Fe0.46Co0.26Zr0.12B0.16 glass was studied in r2SCAN meta-GGA (remark: a learned potential made the glass), where its mass density (ρ) equals 7.532 g/cc, its mean coordination number equals 12.1, its mean bond length ⟨d⟩ equals 2.562 Å and its formation energy per atom equals -0.0439 eV atom⁻¹.
amorphous Pb0.5Ta0.5O1.75 was studied in r2SCAN+rVV10 (remark: a learned potential made the glass), where its mass density (ρ) equals 7.982 g/cc, its Young's modulus equals 43.9 GPa, its average cation coordination equals 5.49, its mean bond length ⟨d⟩ equals 2.223 Å and its formation energy per atom equals -2.42 eV atom⁻¹.
amorphous Zr0.6Si0.27Sr0.13O1.87 was studied in r2SCAN+rVV10 (remark: a learned potential made the glass), where its mass density (ρ) equals 4.539 g/cc, its Young's modulus equals 108 GPa, its average cation coordination equals 5.84, its mean bond length ⟨d⟩ equals 2.113 Å and its formation energy per atom equals -3.45 eV atom⁻¹.
amorphous Si92Al8 oxynitride with 35% N was studied in r2SCAN+rVV10 (remark: a learned potential made the glass), where its mass density (ρ) equals 2.622 g/cc, its Young's modulus equals 129 GPa, its average cation coordination equals 3.98, its mean bond length ⟨d⟩ equals 1.685 Å and its formation energy per atom equals -2.20 eV atom⁻¹.
amorphous In0.38Sn0.24Zn0.21Hf0.17O1.6 was studied in r2SCAN+rVV10 (remark: a learned potential made the glass), where its mass density (ρ) equals 7.094 g/cc, its Young's modulus equals 118 GPa, its average cation coordination equals 5.54, its mean bond length ⟨d⟩ equals 2.099 Å and its formation energy per atom equals -2.11 eV atom⁻¹.
amorphous Ge0.31As0.15S0.54 was studied in r2SCAN+rVV10 (remark: a learned potential made the glass), where its mass density (ρ) equals 3.271 g/cc, its Young's modulus equals 25.5 GPa, its mean coordination number equals 2.75, its mean bond length ⟨d⟩ equals 2.296 Å and its formation energy per atom equals -0.203 eV atom⁻¹.
amorphous Si0.7Sr0.15Ti0.15O1.85 was studied in r2SCAN+rVV10 (remark: a learned potential made the glass), where its mass density (ρ) equals 2.894 g/cc, its Young's modulus equals 75.7 GPa, its average cation coordination equals 4.62, its mean bond length ⟨d⟩ equals 1.899 Å and its formation energy per atom equals -3.09 eV atom⁻¹.
amorphous Ge0.22As0.27Te0.09Se0.42 was studied in r2SCAN+rVV10 (remark: a learned potential made the glass), where its mass density (ρ) equals 4.608 g/cc, its Young's modulus equals 21.3 GPa, its mean coordination number equals 2.72, its mean bond length ⟨d⟩ equals 2.456 Å and its formation energy per atom equals -0.0734 eV atom⁻¹.
amorphous Al0.71Ti0.29O1.645 was studied in r2SCAN+rVV10 (remark: a learned potential made the glass), where its mass density (ρ) equals 3.459 g/cc, its Young's modulus equals 157 GPa, its average cation coordination equals 5.00, its mean bond length ⟨d⟩ equals 1.862 Å and its formation energy per atom equals -3.25 eV atom⁻¹.
amorphous In0.56Mg0.21Ge0.16Zn0.07O1.44 was studied in r2SCAN+rVV10 (remark: a learned potential made the glass), where its mass density (ρ) equals 5.806 g/cc, its Young's modulus equals 109 GPa, its average cation coordination equals 5.16, its mean bond length ⟨d⟩ equals 2.074 Å and its formation energy per atom equals -1.97 eV atom⁻¹.
amorphous Y0.44Al0.31Ta0.25O1.75 was studied in r2SCAN+rVV10 (remark: a learned potential made the glass), where its mass density (ρ) equals 5.645 g/cc, its Young's modulus equals 116 GPa, its average cation coordination equals 5.75, its mean bond length ⟨d⟩ equals 2.105 Å and its formation energy per atom equals -3.47 eV atom⁻¹.
amorphous In43Sn40Zr17 oxide was studied in r2SCAN+rVV10 (remark: a learned potential made the glass), where its mass density (ρ) equals 6.499 g/cc, its Young's modulus equals 115 GPa, its average cation coordination equals 5.90, its mean bond length ⟨d⟩ equals 2.114 Å and its formation energy per atom equals -2.11 eV atom⁻¹.
Within r2SCAN+rVV10, amorphous In0.63Al0.37O1.5 (remark: a learned potential made the glass) is found to have a mass density (ρ) of 5.651 g/cc, a Young's modulus of 117 GPa, an average cation coordination of 5.19, a mean bond length ⟨d⟩ of 2.040 Å and a formation energy per atom of -2.30 eV atom⁻¹.
Within a learned potential, amorphous Si0.6Al0.25La0.15O1.8 is found to have a mass density (ρ) of 2.974 g/cc, a number of atoms per unit volume of 68.47 atoms/nm³ and a mean coordination of the cations of 4.49.
amorphous Al0.42Te0.58O1.79 was studied in r2SCAN+rVV10 (remark: a learned potential made the glass), where its mass density (ρ) equals 4.674 g/cc, its Young's modulus equals 57.8 GPa, its average cation coordination equals 4.11, its mean bond length ⟨d⟩ equals 1.869 Å and its formation energy per atom equals -1.90 eV atom⁻¹.
Within r2SCAN+rVV10, amorphous Si0.6B0.23Na0.17O1.63 (remark: a learned potential made the glass) is found to have a mass density (ρ) of 2.243 g/cc, a Young's modulus of 50.7 GPa, a mean bond length ⟨d⟩ of 1.748 Å and a formation energy per atom of -2.81 eV atom⁻¹.
amorphous Y0.64Nb0.36O1.86 was studied in r2SCAN+rVV10 (remark: a learned potential made the glass), where its mass density (ρ) equals 5.190 g/cc, its Young's modulus equals 108 GPa, its average cation coordination equals 6.49, its mean bond length ⟨d⟩ equals 2.210 Å and its formation energy per atom equals -3.51 eV atom⁻¹.
Within r2SCAN+rVV10, amorphous Zn0.61Ga0.26W0.13O1.39 (remark: a learned potential made the glass) is found to have a mass density (ρ) of 5.806 g/cc, a Young's modulus of 80.8 GPa, an average cation coordination of 4.43, a mean bond length ⟨d⟩ of 1.935 Å and a formation energy per atom of -1.83 eV atom⁻¹.
amorphous Ge26Ga8Se66 was studied in a learned potential, where its mass density (ρ) equals 4.175 g/cc, its number of atoms per unit volume equals 32.83 atoms/nm³ and its mean coordination number equals 2.738.
Within r2SCAN+rVV10, amorphous In89W11 oxide (remark: a learned potential made the glass) is found to have a mass density (ρ) of 6.985 g/cc, a Young's modulus of 98.6 GPa, an average cation coordination of 5.61, a mean bond length ⟨d⟩ of 2.127 Å and a formation energy per atom of -1.86 eV atom⁻¹.
Fe0.73Cr0.06Si0.05B0.16 glass was studied in r2SCAN meta-GGA (remark: a learned potential made the glass), where its mass density (ρ) equals 7.145 g/cc, its mean coordination number equals 12.2, its mean bond length ⟨d⟩ equals 2.503 Å and its formation energy per atom equals 0.0431 eV atom⁻¹.
Within r2SCAN+rVV10, amorphous Ge0.41As0.2Te0.39 (remark: a learned potential made the glass) is found to have a mass density (ρ) of 5.333 g/cc, a Young's modulus of 30.9 GPa, a mean coordination number of 3.03, a mean bond length ⟨d⟩ of 2.601 Å and a formation energy per atom of 0.0759 eV atom⁻¹.
amorphous La60Ta33Te7 oxide was studied in r2SCAN+rVV10 (remark: a learned potential made the glass), where its mass density (ρ) equals 6.899 g/cc, its Young's modulus equals 76.7 GPa, its average cation coordination equals 6.53, its mean bond length ⟨d⟩ equals 2.322 Å and its formation energy per atom equals -3.37 eV atom⁻¹.
amorphous Zn0.43In0.37Si0.2O1.385 was studied in r2SCAN+rVV10 (remark: a learned potential made the glass), where its mass density (ρ) equals 5.450 g/cc, its Young's modulus equals 94.7 GPa, its average cation coordination equals 4.70, its mean bond length ⟨d⟩ equals 2.003 Å and its formation energy per atom equals -1.99 eV atom⁻¹.
Within r2SCAN+rVV10, amorphous In0.15Ge0.21Te0.64 (remark: a learned potential made the glass) is found to have a mass density (ρ) of 5.648 g/cc, a Young's modulus of 26.2 GPa, a mean coordination number of 2.98, a mean bond length ⟨d⟩ of 2.785 Å and a formation energy per atom of -0.0832 eV atom⁻¹.
Within r2SCAN+rVV10, amorphous Ge0.5As0.19Se0.31 (remark: a learned potential made the glass) is found to have a mass density (ρ) of 4.940 g/cc, a Young's modulus of 42.8 GPa, a mean coordination number of 3.22, a mean bond length ⟨d⟩ of 2.473 Å and a formation energy per atom of -0.0248 eV atom⁻¹.
amorphous Al0.73Si0.16Ti0.11O1.635 was studied in r2SCAN+rVV10 (remark: a learned potential made the glass), where its mass density (ρ) equals 3.062 g/cc, its Young's modulus equals 123 GPa, its average cation coordination equals 4.54, its mean bond length ⟨d⟩ equals 1.795 Å and its formation energy per atom equals -3.16 eV atom⁻¹.
amorphous Ga0.07Se0.93 was studied in r2SCAN+rVV10 (remark: a learned potential made the glass), where its mass density (ρ) equals 4.278 g/cc, its Young's modulus equals 13.4 GPa, its mean coordination number equals 2.20, its mean bond length ⟨d⟩ equals 2.374 Å and its formation energy per atom equals -0.0189 eV atom⁻¹.
Within r2SCAN meta-GGA, Co0.57Ta0.18P0.25 glass (remark: a learned potential made the glass) is found to have a mass density (ρ) of 10.25 g/cc, a mean coordination number of 11.5, a mean bond length ⟨d⟩ of 2.546 Å and a formation energy per atom of -0.297 eV atom⁻¹.
Within r2SCAN+rVV10, amorphous Ge0.89Ti0.11O2 (remark: a learned potential made the glass) is found to have a mass density (ρ) of 3.606 g/cc, a Young's modulus of 45.7 GPa, an average cation coordination of 4.11, a mean bond length ⟨d⟩ of 1.761 Å and a formation energy per atom of -1.87 eV atom⁻¹.
Within r2SCAN+rVV10, amorphous Zr55Hf21Ba17Sc7 oxide (remark: a learned potential made the glass) is found to have a mass density (ρ) of 6.042 g/cc, a Young's modulus of 108 GPa, an average cation coordination of 6.48, a mean bond length ⟨d⟩ of 2.261 Å and a formation energy per atom of -3.63 eV atom⁻¹.
Within a learned potential, amorphous Si0.59Al0.35Ti0.06O1.825 is found to have a mass density (ρ) of 2.404 g/cc, a number of atoms per unit volume of 70.41 atoms/nm³ and a mean coordination of the cations of 4.104.